Calculated properties

According to the RPA on the rivals' mixture (on r²SCAN's orbitals), ordered Hg0.5Cd0.5Se0.5S0.5 [I212121] has an energy relative to the competing phase assemblage in the random-phase approximation of 47 meV per atom.